PET-OMat-S (machine-learned potential) gives Ni₄Pt (space group R3̄m, No. 166) a G_Hill of 94.22 GPa, an E_VRH of 246.0 GPa, an elastic constant C11 of 365.4 GPa, an elastic constant C12 of 155.1 GPa, an elastic constant C13 of 123.3 GPa and an elastic constant C33 of 362.4 GPa.